Simulation summary

optB88-vdW gives an inverse Heusler Fe2CoSi(110) slab (F-43m) (7.8 Å thick film) (remark: doubtful: it includes the strain energy of another functional's geometry) a specific surface energy of 2.47 J/m².
DFT (LDA) predicts that a sheet of AlOCl (Pca21) (1 layer) (remark: doubtful) has a m_h* (harmonic average over directions) of 1.436 mₑ.